{"formula": "Cu3Ge", "sg": "P63/mmc", "case": "neutral Ge vacancy defect, 24-atom cell, Cu-rich", "xc": "DFT-LDA", "remark": "doubtful: it includes the strain energy of another functional's geometry", "defect formation energy [eV]": 1.48}
{"formula": "Mg2TaN3", "case": "(100) slab, about 10 Å thick ({11-20} on the underlying hexagonal axes), with Cd for the outermost Mg", "xc": "TM", "ionization potential [eV]": 5.05}
{"formula": "YAg8", "sg": "I4/mmm", "case": "(110) surface, 12.4 Å film", "xc": "rev-vdW-DF2", "remark": "doubtful: it includes the strain energy of another functional's geometry", "surface energy [J/m²]": 0.99}
{"formula": "In5Ga3Se5S3", "sg": "Cm", "case": "In-site Cd (site 3 of 5), 10% Cd", "xc": "r2SCAN+D3(BJ)", "remark": "doubtful: the moment doesn't fit the electron count, so bands are partly filled on this k-mesh", "net spin moment of the cell [μB]": 0.567, "largest spin moment on one atom [μB]": 0.037}
{"formula": "ScPtGe", "sg": "Pnma", "case": "Pt-site Zn, 1 in 8", "xc": "r2SCAN meta-GGA", "density of states within about 0.4 eV of the Fermi level [states/eV per atom]": 0.378}
{"formula": "V6AlSn", "sg": "Pm-3", "case": "neutral Al vacancy defect, 32-atom cell", "xc": "PBEsol+DMFT", "largest lasting moment of a d shell in the paramagnet [μB]": 0.394, "largest instantaneous moment of a d shell [μB]": 1.959}
{"formula": "TiGa6", "sg": "P63/mmc", "case": "Mg substituting for Ti, 1 in 6", "xc": "HSE06 hybrid DFT", "density of states within about 0.4 eV of the Fermi level [states/eV per atom]": 0.302}
{"formula": "BiAlO3", "case": "(001) film, about 10 Å thick (on the ordered crystal's own axes), with Y for the outermost Bi", "xc": "r2SCAN meta-GGA", "ionization potential [eV]": 5.91}
{"formula": "Cd7STe6", "sg": "R3m", "case": "neutral Te-on-Cd antisite (site 5 of 7), 42-atom cell, from the pure elements", "xc": "r2SCAN meta-GGA", "defect formation energy [eV]": 2.45}
{"formula": "rhombohedral Al4C3", "sg": "R-3m", "case": "Cl substituting for C (6-fold site), 1 in 21", "xc": "DFT (PBEsol)", "substitution energy [eV]": 2.84}
{"formula": "Mg2Cr2O7", "sg": "C2/m", "xc": "HSEsol", "calculated band gap [eV]": 1.00}
{"formula": "Ca2Rh6B", "sg": "Fm-3m", "case": "(111)-oriented surface, 14.0 Å film", "xc": "DFT (PBEsol)", "surface energy [J/m²]": 1.68}
{"formula": "VMoO5", "sg": "Cm", "case": "(010)-oriented surface, 3.7 Å film", "xc": "HSE06 hybrid DFT", "ionization potential [eV]": 7.33}
{"formula": "In2AlSb3", "sg": "Cm", "xc": "v2-sregTM", "density of states within about 0.2 eV of the Fermi level [states/eV per atom]": 0.406}
{"formula": "HgP2", "sg": "P63/mmc", "xc": "DFT (PBEsol)", "remark": "without LO-TO splitting", "top optical phonon [cm⁻¹]": 532}
{"formula": "Lu4Te3S2O2", "sg": "C2", "xc": "r2SCAN meta-GGA", "mean distance from S to its 4 nearest neighbours [Å]": 2.612, "mean distance from O to its 4 nearest neighbours [Å]": 2.493}